Calculated properties

Task: estimate the DFT-PBEsol result for P substituting for S (next to 1 Hf and 2 Sn) in a sheet of HfSnS4 (6.25% P).
Answer: calculated widest gap near the Fermi level 0.609 eV and calculated gap between filled and empty levels 0.609 eV

Task: estimate the DFT-r2SCAN result for the (001) TaPt2 surface in Pnma (17.0 Å film).
Answer: work function 4.15 eV

Task: estimate the DFT-r2SCAN result for the (100) surface of YTi2Ir2 in I4/mmm (4.2 Å film).
Answer: density of states within about 0.2 eV of the Fermi level 1.095 states/eV per atom

Task: estimate the DFT (LDA) result for a neutral K interstitial in KHBrI in Pm (48-atom cell) (remark: doubtful).
Answer: net spin moment of the cell 0.000 μB and largest spin moment on one atom 0.000 μB

Q: What does DFT-PBEsol give for the (110) Co2Ge3O8 surface in C2/m (14.7 Å film)?
A: The largest spin moment on one atom is 2.475 μB.

Q: What does MACE-MPA-0 (machine-learned potential) give for a neutral Ge-on-Sn antisite (next to 2 C) in Sn2Si6C5Ge3 in Pm (32-atom cell, from the pure elements)?
A: The defect formation energy is -0.91 eV.

Task: estimate the DFT-HSE06 result for a neutral Sr interstitial in SrCrF4 in I4/mcm (24-atom cell).
Answer: calculated widest gap near the Fermi level 1.853 eV, calculated gap between filled and empty levels 1.853 eV and net spin moment of the cell 18 μB

Q: What does DFT-HSE06 give for substitutional In on the Al site in Ti3AlC in R-3m (1 in 7)?
A: The density of states within about 0.4 eV of the Fermi level is 0.450 states/eV per atom.

Task: estimate the DFT-r2SCAN result for Cu substituting for Ti in TiCr2 in Fd-3m (1 in 8).
Answer: density of states within about 0.4 eV of the Fermi level 0.834 states/eV per atom

Q: What does DD-r2SCANH give for a neutral S-on-Pb antisite (site 6 of 6) in Pb3S2Se in Cm (36-atom cell)?
A: The calculated widest gap near the Fermi level is 0.953 eV and the calculated gap between filled and empty levels is 0.953 eV.

Task: estimate the DFT-r2SCAN result for Lu substituting for Y in SrYIr4 in F-43m (1 in 4).
Answer: density of states within about 0.4 eV of the Fermi level 0.725 states/eV per atom

Q: What does DFT-r2SCAN give for the (110) FeZn surface in P4/mmm (10.7 Å film)?
A: The work function is 4.39 eV.

Task: estimate the DFT-PBEsol result for the (0001) Bi2Se3 surface in R-3c (6.5 Å film).
Answer: ionization energy 4.87 eV

Task: estimate the DFT-HSE06 result for Ni4Cu3Zn in I4/mmm (remark: doubtful).
Answer: density of states within about 0.2 eV of the Fermi level 0.291 states/eV per atom

Task: estimate the r2SCAN+D3(BJ)-ATM result for NbW2Mo3 in Cmmm.
Answer: density of states within about 0.2 eV of the Fermi level 0.444 states/eV per atom

Q: What does r2SCAN+SOC give for the (10-10) surface of Ti2NSb in P63/mmc (13.9 Å film)?
A: The work function is 3.48 eV.